Simulation summary

Within PBEsol ΔSCF on r²SCAN+rVV10 geometries, a surface Mo atom (bonded to 10 Mo, and to Ru of the adsorbate; 0.1 Å above the adsorbate-free surface's top heavy atom) beside intact adsorbed (2,4-dimethylpentadienyl)(ethylcyclopentadienyl)ruthenium on pristine molybdenum (110) substrate (coverage 0.89 per nm²) (remark: its lab check passed, but had no case like this; partly dissociated, with a bond stretched by over 18%) is found to have a core-level Mo 3d5/2 binding energy (from the Fermi level, calibrated to one measured line) of 227.73 eV and a core-level Mo 3d5/2 binding-energy shift (relative to the substrate's own line) of -0.17 eV.